Calculated properties

r2SCAN+rVV10 gives Pt_3 cluster on monolayer MoSe2 (energetically preferred flat adsorption geometry) a shortest intracluster Pt–Pt distance of 2.55 Å, a shortest adsorbate–Se(surface) distance of 2.33 Å, a Bader net charge on the supported cluster (positive = electron-deficient) of -0.21 e, a sum of the Hirshfeld spin moments of the cluster atoms of 1.8 μ_B and a cluster–support adhesion energy, E_adh (gas-phase cluster fixed in the adsorbed geometry as reference, positive for binding) of 2.82 eV.
r2SCAN+rVV10 predicts that a 5-atom Pt cluster on bare TiC(100) (lowest heaped or upright form) has a shortest intracluster Pt–Pt distance of 2.66 Å, a shortest adsorbate–C(surface) distance of 1.94 Å, a Bader net charge on the supported cluster (positive = electron-deficient) of -1.45 e, a sum of the Hirshfeld spin moments of the cluster atoms of 0.0 μ_B and a cluster–support adhesion energy, E_adh (gas-phase cluster fixed in the adsorbed geometry as reference, positive for binding) of 13.04 eV.